Calculated properties

rev-vdW-DF2 run on solid Fe(C10H12O)(CO)3 (C10H12O has SMILES CC(=O)C=CC1=CCCC=C1), molecular solid crystallizing in P21/c, primitive cell containing 4 formula units finished: average Fe–C bond length = 1.971 Å, shortest intermolecular oxygen–hydrogen contact distance = 2.29 Å, nearest H–H distance between neighbouring molecules = 2.23 Å, shortest intermolecular carbon–hydrogen contact distance = 2.82 Å, shortest intermolecular iron–oxygen contact distance = 4.03 Å
rev-vdW-DF2 run on solid Fe(C7H6N)(C5H5) (C7H6N has SMILES N#CC[c-]1cccc1), molecular solid crystallizing in P21/c, primitive cell containing 4 formula units finished: average Fe–C bond length = 2.032 Å, shortest intermolecular nitrogen–hydrogen contact distance = 2.46 Å, shortest intermolecular carbon–hydrogen contact distance = 2.67 Å, nearest C–C distance between neighbouring molecules = 3.42 Å, shortest intermolecular iron–carbon contact distance = 4.37 Å
rev-vdW-DF2 run on solid Fe(C20H28) (C20H28 has SMILES CC(C)(C)C([c-]1cccc1)C([c-]1cccc1)C(C)(C)C), molecular crystal, space group C2, 3 formula units per primitive cell, an ordered model of a disordered crystal finished: average Fe–C bond length = 2.021 Å, shortest intermolecular carbon–hydrogen contact distance = 2.51 Å, nearest H–H distance between neighbouring molecules = 2.19 Å, nearest C–C distance between neighbouring molecules = 3.44 Å, shortest intermolecular iron–carbon contact distance = 4.19 Å